Calculated properties

Crystal & Symmetry & Case & Method & Remark & Result \\
\hline
SnSi5N8 & F-43m & - & SOGGA & - & cell volume per atom 9.0 Å³ per atom \\
Sc2Rh6B & Fm-3m & neutral B vacancy, 36-atom cell & r2SCAN meta-GGA & - & mean outward displacement of first-shell atoms from the defect site -0.095 Å; largest displacement magnitude among host-lattice atoms 0.095 Å \\
Cl2 Co3 O10 Se4 & C2/m, monoclinic & Cr$_\text{Co}$ (site 2 of 2), 1 out of 6 & r2SCAN meta-GGA & doubtful & calculated width of the largest electronic gap close to E$_{F}$ 0.841 eV \\
LaNi4Si & Cmmm & - & HISS & - & average DOS within approximately ±0.4 eV of the Fermi level 0.371 states/eV per atom \\
Cu2SnCl6 & - & neutral Cu vacancy in a sheet, 36-atom cell & HSE12s & doubtful & electron affinity χ 6.14 eV \\
C1 Ga6 Nb10 & P$\bar{3}$1m, trigonal & Ti$_\text{Nb}$ (site 1 of 3), 1 out of 30 & r2SCAN meta-GGA & - & average DOS within approximately ±0.4 eV of the Fermi level 0.541 states/eV per atom \\
Ca1 In1 Mg1 & P4/nmm, tetragonal & - & r2SCAN meta-GGA & - & unit-cell parameter a 4.498 Å; unit-cell edge length c 8.270 Å; volumetric mass density 3.558 g cm⁻³; average nearest-neighbor distance 3.113 Å; shortest interatomic distance 3.025 Å \\
O1 Sc3 Sn1 & C2/m, monoclinic & Bi$_\text{Sn}$, 1 out of 6 & WC & doubtful: it includes the strain energy of another functional's geometry & substitution energy E$_{sub}$ 0.78 eV \\